Calculated properties

gaseous Si(NMe2)2, name: bis(dimethylamido)silicon
functional: binary-encounter-Bethe (BEB) theory on Hartree-Fock orbitals with an ωB97M-V threshold
remark: not checked against measurements
peak electron-impact total ionization cross section (TICS): 18.7 Å²
incident electron energy at maximum ionization cross section: 72 eV